r2SCAN + SOC run on IrTa [Pmma] (remark: not checked against measurements; the lattice has imaginary phonons at 295 K in one or more functionals) finished: Fermi surface area summed over both spins = 32.4 Å⁻², mean Fermi velocity = 4.94 ×10⁵ m/s, density of states at the Fermi level = 0.737 states/(eV atom)
DFT (r2SCAN) run on diamond cubic Si [Fd-3m], Sb on Si's site next to Te on Si's site, net spin 0 μB at charge +1 and 1 μB at charge 0 (remark: it has rearranged away from the named sites; depends on the cell's size; this method missed its lab check) finished: transition level above valence band (+1/0) = 0.71 eV, transition level below conduction band (+1/0) = 0.07 eV